First-principles data

## Mo3Ru2Ni intermetallic (#187), neutral missing Ru atom (v_Ru), 54-site supercell
HISS results
electronic density of states near the Fermi level (within about 0.4 eV): 0.614 states/eV per atom

## Cs2SeF2Cl4 (#139), neutral missing Se atom (v_Se), 36-site supercell
DFT (PBEsol) results
remark: doubtful: the moment doesn't fit the electron count, so bands are partly filled on this k-mesh
cell spin magnetic moment: 3.85 Bohr magnetons
largest local spin magnetic moment μ_spin: 0.620 Bohr magnetons

## Sr2Ag4ZnSn3 (C222), La substituting for Sr, 1 in 6
r2SCAN meta-GGA results
substitution energy: -0.48 eV

## KScTi2O6 (C2/c), (001) surface, 11.7 Å film
HISS results
VBM depth below vacuum: 7.61 eV

## ScSi2NbO8 (#82), neutral interstitial F atom (F_i), 48-site supercell
r2SCAN+D3(BJ) results
cell spin magnetic moment: 1 Bohr magnetons
largest local spin magnetic moment μ_spin: 0.497 Bohr magnetons

## BaSrCd4 (F-43m)
HSE06 hybrid DFT results
remark: doubtful: it includes the strain energy of another functional's geometry
heat of formation: -0.29 eV per atom

## iridium silicide Ir3Si2 (#164), (11-20) facet, film 7.9 angstroms in thickness
HSE12 results
vacuum work function: 4.99 eV

## Cd6SSe2Te3 (#25), Cl-on-Se substitution (Cl_Se), substituted fraction x = 1/4
DFT (PBEsol) results
remark: doubtful: it includes the strain energy of another functional's geometry
substitution energy: 0.38 eV

## D019 Ti3In (#194)
r2SCAN meta-GGA results
a: 5.902 Å
lattice constant c: 4.775 Å
lab value: a = 5.89 Å (D0_19 (Ni3Sn type), 298 K, X-ray diffraction)

## C15 TiCo2 (Fd-3m), Pb substituting for Co, 1 in 16
r2SCAN meta-GGA results
remark: doubtful: the cells may be in different spin or electronic states, so their differences needn't come from the stated change
electronic density of states near the Fermi level (within about 0.4 eV): 1.072 states/eV per atom

## indium(II) sulfide, Ga-on-In substitution (Ga_In) in a sheet, substituted fraction x = 1/18
MACE-MPA-0 (machine-learned potential) results
substitution energy: -0.13 eV

## PtNi6AgAl8 intermetallic (#65), neutral missing Ni atom (v_Ni) (site 2 of 3), 32-site supercell
HSE06 hybrid DFT results
electronic density of states near the Fermi level (within about 0.4 eV): 0.260 states/eV per atom

## Ta3Au intermetallic (#123), neutral missing Au atom (v_Au), 32-atom simulation cell, Ta-rich chemical potentials
DFT (PBEsol) results
energy of formation: 2.35 eV

## rubidium silver selenide RbAg3Se2 (#12)
DFT (PBEsol) results
electronic density of states near the Fermi level (within about 0.4 eV): 0.126 states/eV per atom

## ordered YSe0.25S1.75 (#1)
r2SCAN+D3(BJ)-ATM results
conduction-band effective mass: 0.43 mₑ

## tantalum rhodium silicide TaRhSi (#62)
SOGGA11 results
electronic density of states near the Fermi level (within about 0.4 eV): 0.341 states/eV per atom